DFT results

formula & space group & system & theory & result \\
\hline
Al5P3As2 & R3m & -1.2% biaxial strain in the (0001) plane & r²SCAN & frequency of the lowest Γ-point optical mode (negative values denote imaginary frequencies) 59.84 cm^-1; isotropic average of the lattice thermal conductivity tensor at 300 K 56.03 W/m·K; κ$_{ph}$(300 K) perpendicular to the c axis 66.74 W/m·K; lattice thermal conductivity κ$_{L}$ along c at 300 K 34.63 W/m·K; mean phonon thermal conductivity κ$_{ph}$ at 300 K, excluding phonon-isotope scattering 56.03 W/m·K \\
RhPtNi2Cu4 & Fmm2 & - & r²SCAN & magnetic moment 0.3 μB per atom \\